First-principles data

DFT (r2SCAN) gives Cu2LaRa2TlO7 [Pmm2] a calculated band gap of 0.3 eV.
DFT (r2SCAN) predicts that intermetallic YMgAu6 [C2/m] has a calculated band gap of 0.0 eV.
hybrid DFT (HSE06) gives HgZnO2 [R-3m] a calculated band gap of 2.2 eV.
hybrid DFT (HSE06) predicts that the copper titanium sulfide CuTiS3 [Pnma] has a calculated band gap of 0.0 eV.